Calculated properties

DFT-PBE predicts that AuZn2Sn2 (space group Ccc2, no. 37) has an E_f of 0.00 eV atom⁻¹. DFT-r2SCAN gives Rh3Co3Al2 (space group P-6m2) (remark: doubtful: it includes the strain energy of another functional's geometry) an E_f of -0.32 eV atom⁻¹.